r2SCAN+rVV10 run on unsupported 6-cation-layer slab model of the rutile (P42/mnm) GeO₂ (101) surface, 2×1 lateral cell, per face 1 × 3 O taken out and 1 × 2 N put in their place, per 46 Å² cell (remark: not checked against measurements) finished: mean N–cation bond length, N with CN = 4 (cations), inside the film = 1.96 Å, mean Bader charge of N bound to 4 cations inside the film = -1.53 e